Calculated properties

## trigonal ordered InAs0.5P0.5 (P3m1, no. 156)
AM05 results
remark: doubtful: the gap is so narrow that the bands may be crossed or inverted
calculated bandgap energy: 0.06 eV

## monoclinic ordered PdNiGe0.5Si1.5 (Pm, no. 6), [001] axis strained uniaxially by -0.75%
MACE-MPA-0 (machine-learned potential) results
E_strain: 0.300 meV per atom
uniaxial stress (+ tensile, − compressive): -0.930 GPa

## Heusler LiAg2In, ε = +2% along [111], all other strain components zero
RPBE results
near-Fermi-level density of states (DOS, window half-width ≈ 0.2 eV): 0.283 states/eV per atom
mean Fermi velocity ⟨v_F⟩: 12.23 10⁵ m/s

## CoPd2Ni (P3m1)
PET-OMat-S (machine-learned potential) results
Hill shear modulus: 60.08 GPa
Hill-averaged Young's modulus: 161.6 GPa
C11: 268.2 GPa
C12: 139.6 GPa
C13: 113.9 GPa
C33: 291.0 GPa

## tetragonal ordered LiFeP0.5As0.5 (P4mm, no. 99), in the ferromagnetic phase
DFT-PBEsol results
remark: doubtful: it includes the strain energy of another functional's geometry
formation enthalpy: -0.57 eV/atom

## hexagonal InGaO3 (P63/mmc, no. 194)
SCAN results
calculated lowest direct band-gap energy E_dir: 2.000 eV
experimental value: InGaO3 (β-Ga2O3 type, C2/m): band gap = 3.3 eV (approximate)

## Zr3Si3N8 (R3)
DFT-PBE results
calculated bandgap energy: 2.44 eV

## WMoO6 (Imma), +3% biaxial strain in the (001) plane, other dimensions held
HSE06@PBE results
calculated bandgap energy: 1.72 eV

## Sb4S3Te3 (C2/m), +1.2% uniaxial strain along [001]
PBE+D3(BJ) results
volume per atom: 28.4 Å³ per atom

## hexagonal lanthanum oxide, [1-100] axis strained uniaxially by +0.75%
DFT-PBEsol results
cell parameter a: 3.922 angstrom
c lattice constant: 6.025 angstrom
crystallographic density D_x: 6.781 g/cm³
⟨d_NN⟩: 2.417 angstrom
minimum distance from O to its nearest neighbors: 2.350 angstrom
longest center-to-vertex distance in the O coordination polyhedron: 2.728 angstrom
experimental value: unstrained La2O3 (P-3m1): density = 6.58 g/cm³; unstrained La2O3 (hexagonal, P-3m1): a = 3.937, c = 6.13 Å

## WSTe (P-6m2), at 3 GPa
DFT (LDA) results
remark: doubtful: the gap is so narrow that the bands may be crossed or inverted
calculated bandgap energy: 0.06 eV

## monoclinic Ti4AlSi3 (Pm, no. 6), (010) plane strained biaxially by -1.6%
DFT (r2SCAN) results
longest center-to-vertex distance in the Si coordination polyhedron: 2.756 angstrom
relative change in the (010) interplanar spacing: 1.206 %

## tetragonal copper(I) sulfide (P43212, no. 96)
DFT-PBEsol results
hole effective mass m_h* harmonically averaged over directions: 0.959 m₀
experimental value: Cu2S (phase not stated): hole mass = 0.7 m_e (300 K)

## tetragonal ordered Hf0.5Zr0.25Ti0.25O2 (P-42m, no. 111), [100] axis strained uniaxially by +1.6%
DFT-PBE results
calculated bandgap energy: 3.30 eV

## Au2ZnSnSe4 (Aem2)
hybrid DFT (HSE06) results
calculated bandgap energy: 0.00 eV

## tetragonal HfNbCr2Mo4 (P4/mmm, no. 123), [001] axis strained uniaxially by +1%
DFT (r2SCAN) results
volume per atom: 15.4 Å³ per atom